First-principles data

harmonic transition-state theory on rev-vdW-DF2 run on the reaction SiF2N(CH3)2* → N(CH3)2* + SiF2* on Si-terminated NiSi2(111) (remark: this method missed its lab check on barriers) finished: log10 k_fwd (s⁻¹) at 200 °C = 7.2, log10 k_fwd (s⁻¹) at 300 °C = 8.3, log10 k_fwd (s⁻¹) at 400 °C = 9.0, log10(k_rev/s⁻¹) at 300 °C, per site at unit coverages = 9.4
harmonic transition-state theory on rev-vdW-DF2 run on bimolecular surface reaction of MoF5 and SiH3 adsorbates to MoF4 and SiH3F adsorbates on the (110) face of molybdenum (remark: this method missed its lab check on barriers; the path may rise further; only an estimate, as no saddle converged) finished: base-10 logarithm of the per-site forward rate constant in s⁻¹ at 200 °C and unit coverages = 7.6, base-10 logarithm of the per-site forward rate constant in s⁻¹ at 300 °C and unit coverages = 8.2, base-10 logarithm of the per-site forward rate constant in s⁻¹ at 400 °C and unit coverages = 8.7, log10(k_rev/s⁻¹) at 300 °C, per site at unit coverages = 1.5
harmonic transition-state theory on rev-vdW-DF2 run on the reaction CH3N* → CH3* + N* on Ru(10-11) (remark: this method missed its lab check on barriers) finished: log10 k_fwd (s⁻¹) at 200 °C = -3.2, log10 k_fwd (s⁻¹) at 300 °C = -0.2, log10 k_fwd (s⁻¹) at 400 °C = 1.9, log10(k_rev/s⁻¹) at 300 °C, per site at unit coverages = -3.6
harmonic transition-state theory on optB88-vdW//rev-vdW-DF2 run on the reaction SiBrI* → SiBr* + I* on Si-terminated C49-TiSi2(021) (axes a < c < b) (remark: the same calculation in rev-vdW-DF2 missed its lab check on barriers; the saddle has no imaginary mode on a rigid slab) finished: log10 k_fwd (s⁻¹) at 200 °C = 12.2, log10 k_fwd (s⁻¹) at 300 °C = 12.2, log10 k_fwd (s⁻¹) at 400 °C = 12.2, log10(k_rev/s⁻¹) at 300 °C, per site at unit coverages = 5.4